an optimally tuned hybrid (PBE-based, with a spin-orbit correction) run on Cd₂SSe in I4̄2d finished: calculated difference between the minimum direct gap and the fundamental gap with the optimally tuned hybrid functional = 0.00 eV
DFT (r2SCAN) run on As₃Co₂Mn₃Ru in Amm2 finished: E_form = -0.31 eV/atom